Computed values

Formula; Space group; System; Theory; Remark; Result
NiSi; Pnma; P_i migration, at rest P takes a site of Ni and pushes that atom out, in the slowest direction, along [001]; r2SCAN+rVV10 + harmonic transition-state theory on rescaled r2SCAN geometries and vibrations; "not checked against measurements; one saddle of the network is mostly a move of host atoms, with an assumed prefactor; most of the impurity would be trapped at vacancies, so a measured diffusivity would be lower; reaching this path from the most stable site may cost more"; "base-10 logarithm of the diffusivity D (m²/s) at 100 °C -31.4; base-10 logarithm of the diffusivity D (m²/s) at 400 °C -20.1; base-10 logarithm of the diffusivity D (m²/s) at 800 °C -15.0; diffusion Ea (local Arrhenius slope, 400 °C) 1.88 eV; log10 of the diffusion pre-exponential factor D0 (m²/s) at 400 °C -6.0"
[Hf(SO4)(OH)2(H2O)3]⁰(aq); -; "distorted octahedral, singlet, ligand bound by 1 sulfuryl O; ligand, in any protonation state: sulfate"; ωB97M-V/SMD//B3LYP-D4 with no outer waters; -; "E(HOMO) -10.222 eV; energy of the lowest unoccupied molecular orbital (which may be diffuse) 0.561 eV; continuum solvation energy -272.3 kJ mol⁻¹; μ 20.81 D"
freestanding (100)-oriented HfO2 thin film 7 cation layers thick, cut from the ferroelectric orthorhombic Pca2_1 phase; -; polar c axis, bare surfaces; one-shot HSE06 on r2SCAN+rVV10 orbitals and geometries; "not checked against measurements; the k-mesh can miss a band edge"; electron affinity E_vac − EC (bulk EC, avg. of both faces) 2.56 eV
near-interface Si dangling bond with three C back-bonds at Al2O3/4H-SiC(0001); -; 0.8 Å into the 4H-SiC from interface 1, the Si face, (0001), of 4H-SiC against Al2O3, total charge 0, reaction: Si• + HF → Si-F + H; r2SCAN + transition-state theory with a kT/h prefactor; "one path at one site in one model; a route with other bond changes is lower; not checked against measurements"; "log10 of the ZPE-corrected forward rate constant in s⁻¹ at 125 °C 3.5; log10 of the ZPE-corrected forward rate constant in s⁻¹ at 400 °C 7.6; log10 kr (s⁻¹, ZPE-corrected, T = 125 °C) 3.2; log10 kr (s⁻¹, ZPE-corrected, T = 400 °C) 7.4"
N2 adsorbed on bare Ir(111); -; coverage 0.98 per nm², intact; vdW-DF2; -; min. d(N–Ir), adsorbate N to surface Ir 1.99 Å
gaseous Co(NO); -; name: nitrosylcobalt; ωB97M-V//ωB97X-D3(BJ); "not checked against measurements; the double hybrid and the other functionals disagree; a ground state's spin is unsure; spin-contaminated; lacks the spin-orbit correction"; IP_ad 7.10 eV
cubic Laves phase LaNi2; -; r2SCAN-relaxed structure; r2SCAN; -; "areal ballistic conductance for transport normal to the (001) plane 0.424 ×10¹⁵ S/m²; areal ballistic conductance for transport normal to the (110) plane 0.478 ×10¹⁵ S/m²; areal ballistic conductance for transport normal to the (111) plane 0.498 ×10¹⁵ S/m²"
the product complex of the gas-phase ligand exchange MoBr4 + AlH3 → MoHBr3 + AlH2Br; -; triplet; ωB97M-V//ωB97X-D3(BJ); not checked against measurements; ΔH(298 K) relative to separated reactants -160.3 kJ mol⁻¹
CH2CH2OH on EtCp-precovered Ru(0001) (1.9 EtCp/nm²); -; cell cross-section 1.59 nm^2; r2SCAN+rVV10//rev-vdW-DF2; "the same calculation in rev-vdW-DF2 missed its lab check on clean surfaces; the clean surface's cell may differ in width"; change in adsorption energy relative to the clean surface (positive = weaker binding) 0.26 eV
SiC; F-43m; substitutional B solute on the Si site at a coherent (111) twin boundary, rotation-type twin, total supercell charge -1; HSE06 on r2SCAN geometries; not checked against measurements; "dopant segregation energy at the site closest to the fault plane, taken from the side of the polar fault with the lower dopant energy, negative values meaning segregation is favored 0.018 eV; minimum segregation energy over sites near the planar fault, for the side of the polar fault on which the defect has the lower energy, negative if bound to the fault 0.000 eV"
SiH4 adsorbed on GaN(10-10), with one F on each top Ga and one H on each top N; -; coverage 1.01 per nm², intact; RPBE-D3//r2SCAN+rVV10; not checked against measurements; Ead (negative values indicate attraction to the surface) -0.29 eV
β-phase ZrF4(100); -; ligand transfer F* + AlCl3 → Cl* + AlFCl2, which hands Cl to a top Zr atom (originally bonded to 6 F), 1.54 nm^2 surface supercell; r2SCAN+rVV10; -; "r(Cl-Zr) at the TS, bond formed 2.42 Å; r(Al-F) at the TS, bond formed 1.77 Å; aluminum-chlorine distance in the transition-state geometry, for the bond that breaks 2.92 Å; fluorine-zirconium distance in the transition-state geometry, for the bond that breaks 2.17 Å; lower bound on the imaginary frequency of the transition state 76 cm⁻¹"